DFT results

AlCu2InO4 in P-3m1 by HSE06 → theoretical energy band gap 1.97 eV
BaSrF4 in P4/nmm by GW (G0W0@PBE) → theoretical energy band gap 9.77 eV
Ba2ZnMoO6 in Fm-3m by HSE06@PBE → theoretical energy band gap 4.02 eV
ordered Hf0.5Zr0.5O2 in Pc by HSE06@PBE → theoretical energy band gap 5.69 eV